First-principles data

* FeCo in #187, uniaxial [0001] strain of +1%: PBE (remark: doubtful) average transverse strain -0.219 %
* Ta2TiC3 in P-3m1, -3% uniaxial strain along [0001]: PBEsol average transverse strain 0.778 %